Q: What does rev-vdW-DF2 give for the (101̄0) surface of Cu4 La1 Sc1 (space group P6/mmm) (7.3 Å thick film) (remark: doubtful: it includes the strain energy of another functional's geometry)?
A: The surface energy is 1.40 J/m².

Task: estimate the HISS result for the (110) surface of Cu2 Ge1 Te4 Tl2 (space group Fmm2) (16.5 Å thick film) (remark: doubtful: it includes the strain energy of another functional's geometry).
Answer: surface energy 0.14 J/m²

Task: estimate the DFT (PBEsol) result for the (101̄0) surface of Mg2 Se1 Te1 (space group R3̄m) (10.4 Å thick film).
Answer: surface energy 0.78 J/m²

Q: What does DFT (PBEsol) give for the (110) surface of Co2 Fe1 (space group C2/m) (13.6 Å thick film)?
A: The surface energy is 2.86 J/m².

Task: estimate the PET-OMat-S (machine-learned potential) result for the (100) surface of In2 S4 Te1 (space group I4/m) (10.9 Å thick film).
Answer: surface energy 0.20 J/m²

Q: What does EAM (force field) give for the (112̄0) surface of Ag2 Cu3 Pt1 (space group R3m) (4.1 Å thick film)?
A: The surface energy is 1.69 J/m².

Q: What does DFT (PBEsol) give for the (100) surface of Ba1 Pd1 Rh1 Sb2 (space group P4/nmm) (4.7 Å thick film)?
A: The surface energy is 0.70 J/m².

Q: What does DFT (PBEsol) give for the (110) surface of Hf5 Mo1 Ru4 (space group P4/mmm) (6.8 Å thick film)?
A: The surface energy is 2.60 J/m².

Q: What does DFT (r2SCAN) give for the (010) surface of Be1 Hg5 Te6 (space group Cm) (6.7 Å thick film)?
A: The surface energy is 0.16 J/m².

Task: estimate the r2SCAN+D3(BJ) result for the (100) surface of Pt1 Se4 Y5 (space group I4/mmm) (4.0 Å thick film) (remark: doubtful: it includes the strain energy of another functional's geometry).
Answer: surface energy 1.23 J/m²

Q: What does DFT (r2SCAN) give for the (100) surface of Y5SiSe4 (space group I4/m) (9.0 Å film)?
A: The surface energy is 1.01 J/m².

Task: estimate the DFT (r2SCAN) result for the (101̄1) surface of Mo3 N2 (space group R3̄c) (8.3 Å thick film).
Answer: surface energy 2.21 J/m²